Al2GeTe (I-42d, no. 122) by PBEsol (remark: doubtful) → static k value 14.2
LaSc2NSe2 (P-3m1) by mBEEF → DOS near E_F (about ±0.2 eV) 0.401 states/eV per atom
SiSTe (P21/c, no. 14) by rVV10 → direction-averaged hole mass m_h (harmonic mean) 1.258 m0
ordered AgIn0.5Ga0.5Te2 (I-42m, no. 121) by PBEsol → atomic volume 31.4 Å³/atom